{"formula": "O diffusion along the Σ11 (113)[1-10] symmetric tilt grain boundary in bcc Mo", "xc": "r2SCAN meta-GGA", "remark": "this method missed its lab check", "Arrhenius activation energy for diffusion along [1-10], including any point-defect formation term [eV]": 0.66, "Arrhenius activation energy for diffusion along [33-2], including any point-defect formation term [eV]": 2.78}
{"formula": "Ni interface diffusion at the Cu(111) ∥ β-Si3N4(0001) CSL interface", "case": "commensurate 9:1 interface supercell, rotated 0°, Si3N4 strained -0.3%/-0.3%", "xc": "DFT (PBEsol)", "remark": "the same calculation in r2SCAN missed its lab check; an idealized interface", "Arrhenius activation energy for diffusion along [-101], including any point-defect formation term [eV]": 2.25, "Arrhenius activation energy for diffusion along [1-21], including any point-defect formation term [eV]": 2.25, "activation energy in the easiest direction minus the bulk value [eV]": -0.13, "lowest grain-boundary diffusion activation energy relative to bulk, including the segregation energy [eV]": -0.43}
{"formula": "diffusion of Ti along the (11-23)[1-100] symmetric tilt GB in hcp Ru", "xc": "RPBE", "remark": "the same calculation in r2SCAN missed its lab check; may depend on the cell's width", "Arrhenius activation energy for diffusion along [11-2-2], including any point-defect formation term [eV]": 2.52, "activation energy in the easiest direction minus the bulk value [eV]": -2.27, "lowest grain-boundary diffusion activation energy relative to bulk, including the segregation energy [eV]": -3.05}
{"formula": "Cl diffusion along the coincidence interface of Cu(111) with C-terminated 3C-SiC(-1-1-1)", "case": "matched at 13:9 surface cells, rotated by 13.9°, SiC strained by -1.4% and -1.4%", "xc": "DFT (PBEsol)", "remark": "the same calculation in r2SCAN missed its lab check; an idealized interface", "Arrhenius activation energy for diffusion along [-101], including any point-defect formation term [eV]": 1.80, "Arrhenius activation energy for diffusion along [1-21], including any point-defect formation term [eV]": 1.80, "activation energy in the easiest direction minus the bulk value [eV]": 0.20, "lowest grain-boundary diffusion activation energy relative to bulk, including the segregation energy [eV]": -0.55}
{"formula": "Mn interface diffusion at the Cu(111) ∥ Mo(110) CSL interface", "case": "10:8 lattice match, 5.3° rotation, strains of 0.3% and -1.7% in Mo", "xc": "r2SCAN meta-GGA", "remark": "this method missed its lab check; an idealized interface", "Arrhenius activation energy for diffusion along [-101], including any point-defect formation term [eV]": 1.78, "Arrhenius activation energy for diffusion along [1-21], including any point-defect formation term [eV]": 1.70, "activation energy in the easiest direction minus the bulk value [eV]": -0.18, "lowest grain-boundary diffusion activation energy relative to bulk, including the segregation energy [eV]": -0.33}
{"formula": "Y diffusion along the Σ11 (113)[1-10] symmetric tilt grain boundary in fcc Ir", "xc": "r2SCAN meta-GGA", "remark": "this method missed its lab check", "Arrhenius activation energy for diffusion along [1-10], including any point-defect formation term [eV]": 3.57, "Arrhenius activation energy for diffusion along [33-2], including any point-defect formation term [eV]": 4.22, "activation energy in the easiest direction minus the bulk value [eV]": -0.13, "lowest grain-boundary diffusion activation energy relative to bulk, including the segregation energy [eV]": -1.43}
{"formula": "O diffusion along the Σ11 (113)[1-10] symmetric tilt grain boundary in fcc Al", "xc": "DFT (PBEsol)", "remark": "the same calculation in r2SCAN missed its lab check", "Arrhenius activation energy for diffusion along [1-10], including any point-defect formation term [eV]": 0.69, "Arrhenius activation energy for diffusion along [33-2], including any point-defect formation term [eV]": 0.88, "activation energy in the easiest direction minus the bulk value [eV]": -0.35, "lowest grain-boundary diffusion activation energy relative to bulk, including the segregation energy [eV]": -0.43}
{"formula": "S interface diffusion at the Cu(111) ∥ Ru(0001) CSL interface", "case": "13:12 lattice match, 16.1° rotation, strains of -2.7% and -2.7% in Ru", "xc": "r2SCAN meta-GGA", "remark": "this method missed its lab check; an idealized interface", "Arrhenius activation energy for diffusion along [-101], including any point-defect formation term [eV]": 1.37, "Arrhenius activation energy for diffusion along [1-21], including any point-defect formation term [eV]": 1.37, "activation energy in the easiest direction minus the bulk value [eV]": -0.11, "lowest grain-boundary diffusion activation energy relative to bulk, including the segregation energy [eV]": -0.70}
{"formula": "grain boundary diffusion of Zn along the Σ5 (310)[001] symmetric tilt grain boundary in fcc Rh", "xc": "DFT (PBEsol)", "remark": "the same calculation in r2SCAN missed its lab check; may depend on the cell's width", "Arrhenius activation energy for diffusion along [1-30], including any point-defect formation term [eV]": 1.52, "activation energy in the easiest direction minus the bulk value [eV]": -2.29, "lowest grain-boundary diffusion activation energy relative to bulk, including the segregation energy [eV]": -2.49}
{"formula": "F diffusion along the Σ11 (113)[1-10] symmetric tilt grain boundary in bcc W", "xc": "RPBE", "remark": "the same calculation in r2SCAN missed its lab check", "Arrhenius activation energy for diffusion along [1-10], including any point-defect formation term [eV]": 0.68, "Arrhenius activation energy for diffusion along [33-2], including any point-defect formation term [eV]": 3.28, "activation energy in the easiest direction minus the bulk value [eV]": -0.46, "lowest grain-boundary diffusion activation energy relative to bulk, including the segregation energy [eV]": -3.66}
{"formula": "C diffusion along the coincidence interface of Ir(111) with Ti-terminated TiN(111)", "case": "matched at 16:13 surface cells, rotated by 13.9°, TiN strained by 0.8% and 0.8%", "xc": "r2SCAN meta-GGA", "remark": "this method missed its lab check; an idealized interface; metastable, as the host can rebuild around the defect", "Arrhenius activation energy for diffusion along [-101], including any point-defect formation term [eV]": 2.74, "Arrhenius activation energy for diffusion along [1-21], including any point-defect formation term [eV]": 2.74, "activation energy in the easiest direction minus the bulk value [eV]": 1.19, "lowest grain-boundary diffusion activation energy relative to bulk, including the segregation energy [eV]": -1.04}
{"formula": "C diffusion along the Σ27 (115)[1-10] symmetric tilt grain boundary in fcc Cu", "xc": "RPBE", "remark": "the same calculation in r2SCAN missed its lab check", "Arrhenius activation energy for diffusion along [1-10], including any point-defect formation term [eV]": 0.34, "Arrhenius activation energy for diffusion along [55-2], including any point-defect formation term [eV]": 1.33, "activation energy in the easiest direction minus the bulk value [eV]": -0.72, "lowest grain-boundary diffusion activation energy relative to bulk, including the segregation energy [eV]": -1.12}